Within scalar-relativistic r2SCAN, the Sc–Te pair (neutral atoms, isolated) (lowest electronic state found, unrestricted calculation) is found to have a mean-square total spin ⟨S²⟩ at a distance of 0.25 Å of 0.79, a mean-square total spin ⟨S²⟩ at a distance of 0.3 Å of 1.76, a mean-square total spin ⟨S²⟩ at a distance of 0.35 Å of 0.76, a mean-square total spin ⟨S²⟩ at a distance of 0.4 Å of 0.76, a mean-square total spin ⟨S²⟩ at a distance of 0.45 Å of 0.76 and a mean-square total spin ⟨S²⟩ at a distance of 0.5 Å of 0.76. Within scalar-relativistic r2SCAN, the C–Ar pair (neutral atoms, isolated) (lowest electronic state found, unrestricted calculation) is found to have a mean-square total spin ⟨S²⟩ at a distance of 2.4 Å of 2.01.